DFT results

| Crystal | Functional | Shortest interfacial contact distance [angstrom] | Interfacial dipole [eV] |
|---|---|---|---|
| fcc Pt (111) on tetragonal LaOF (101) | r²SCAN+rVV10 | 2.07 | 1.36 |